When cubic ZnNi4Np [F-43m] is calculated with DFT (r2SCAN), the density is 11.09 g/cm³, the energy above competing phases is -14 meV/atom, the cohesive energy is 4.35 eV/atom and the states at Fermi level is 0.46 per eV per atom.